First-principles data

[Boltzmann equation in PET-MAD, on a structure that the potential relaxed and DFT didn't] Tl3AlSiO5 in P213, cubic, temperature: 300: mean width of the phonons, as a share of their frequency, at 300 K by the Boltzmann equation in a learned potential = 8.50 %
[Boltzmann equation in PET-OMat, on a structure that the potential relaxed and DFT didn't] AgCu2Cd2V3O12 in I41/a, temperature: 300: mean width of the phonons, as a share of their frequency, at 300 K by the Boltzmann equation in a learned potential = 8.58 %
[Boltzmann equation in PET-MAD, on a structure that the potential relaxed and DFT didn't] Pb2Bi2WSi2O12 in I-4, tetragonal, temperature: 300: mean width of the phonons, as a share of their frequency, at 300 K by the Boltzmann equation in a learned potential = 8.59 %
[Boltzmann equation in PET-MAD, on a structure that the potential relaxed and DFT didn't] Cs2HgSiTe4 in C2/c, temperature: 300: mean width of the phonons, as a share of their frequency, at 300 K by the Boltzmann equation in a learned potential = 16.45 %